(10$\bar{1}$0) AsCoNi surface (P$\bar{6}$2m), 15.6 Å film by AM05 (remark: doubtful: it includes the strain energy of another functional's geometry) => surface energy per unit area 1.74 J/m^2
(10$\bar{1}$0) Cu$_3$Sn surface (P6$_3$/mmc), 14.3 Å film by DFT-PBEsol => surface energy per unit area 1.07 J/m^2
Ru4Pt (P63/mmc), (10-10) surface, 4.7 Å film by DFT-HSE06 (remark: doubtful: it includes the strain energy of another functional's geometry) => surface energy per unit area 2.68 J/m^2
(100) Mo$_4$Nb surface (I4/m), 10.6 Å film by DFT (LDA) (remark: doubtful: it includes the strain energy of another functional's geometry) => surface energy per unit area 3.46 J/m^2
(110) RuTaZr surface (I4mm), 11.3 Å film by OFR2 (remark: doubtful: it includes the strain energy of another functional's geometry) => surface energy per unit area 2.33 J/m^2
BaAl2S4 (P4/nbm), (100) surface, 7.7 Å film by rev-vdW-DF2 (remark: doubtful: it includes the strain energy of another functional's geometry) => surface energy per unit area 0.37 J/m^2
(001) barium hexafluorosilicate surface (Fm$\bar{3}$m), 12.8 Å film by r2SCAN+D4+SOC => surface energy per unit area 0.31 J/m^2
(110) AgZnZr$_4$ surface (P4/mmm), 9.2 Å film by r2SCAN+SOC => surface energy per unit area 1.78 J/m^2